First-principles data

r2SCAN+rVV10 run on MgF2(110), ligand transfer F* + HCOOH → HCOO* + HF, which hands HCOO to a top Mg atom (originally bonded to 5 F), 1.58 nm² cell finished: length of the new O-Mg bond in the product = 2.04 Å